monoclinic Ti4Pb2O9F2 in C2/m, +2% biaxial strain in the (010) plane / r2SCAN / computed direct gap E_g,dir: 3.018 eV